First-principles data

Formula  Space group  Functional  Calculated E_gap [eV]
VTlNa2Br6  P1, no. 1  DFT-HSE06  2.2
TaTiAlO6  P4_2nm, no. 102  DFT-HSE06  3.7
Rb3Rh2IrSe6  C2/m  DFT-HSE06  1.8
Be2MgBr6  C2/c, no. 15  r2SCAN+rVV10  5.2